tetragonal perovskite BTO, Bi(Ba) center by r²SCAN with HSE06 band edges (remark: the perfect host is probably unstable at 0 K; a further charge may be stable) → highest stable charge state 1 e, lowest stable charge state 0.00 e
tetragonal PTO, Ni(Ti) center by r²SCAN with HSE06 band edges (remark: a further charge may be stable; this method missed its lab check) → highest stable charge state 1 e, lowest stable charge state -2 e
BiSbTe3 in No. 10, Ni(Bi) center, ordered alloy by r²SCAN+rVV10 with HSE06 band edges (remark: a further charge may be stable; this method missed its lab check) → highest stable charge state 0.00 e
ordered Mg0.5Zn0.5O in No. 26, B(Mg) center, ordered alloy by DFT-HSE06 (remark: a further charge may be stable; this method missed its lab check) → highest stable charge state 1 e, lowest stable charge state 0.00 e
Mo adsorbed on free-standing single-layer MoSi2N4 by DFT-HSE06 → most positive stable charge state 1 e, most negative stable charge state 0.00 e
galena (lead(II) sulfide) in No. 225, B(S) center by r²SCAN+rVV10 with HSE06 band edges (remark: a further charge may be stable; this method missed its lab check) → highest stable charge state 3 e, lowest stable charge state -3 e
Dy2O3 in Ia-3, Sr on Dy's site, on the 8a site with 6 O neighbours at a mean 2.28 Å by DD-RSH-CAM (remark: a further charge may be stable; this method missed its lab check) → highest stable charge state 1 e, lowest stable charge state -1 e
alpha-Al2O3 in R-3c, La on Al's site by DD-RSH-CAM (remark: a further charge may be stable) → highest stable charge state 2 e
ordered In0.25Al0.75P in P-43m, bismuth replacing aluminum, alloy with an ordered atomic arrangement by DD-RSH-CAM → highest stable charge state 2 e, lowest stable charge state 0.00 e
F adatom on freestanding monolayer 2H-WSe2 under 2% biaxial tensile strain by DFT-HSE06 → most positive stable charge state 1 e, most negative stable charge state -1 e
ordered In0.25Al0.75As in No. 215, Ba(Al) center, ordered alloy by DFT-HSE06 (remark: not checked against measurements) → highest stable charge state 1 e, lowest stable charge state -1 e
rhombohedral Bi2Se3 in R-3m, interstitial O by DD-RSH-CAM (remark: a lower state may be missing; a further charge may be stable; a charge may not be stable; this method missed its lab check) → highest stable charge state 0.00 e, lowest stable charge state -2 e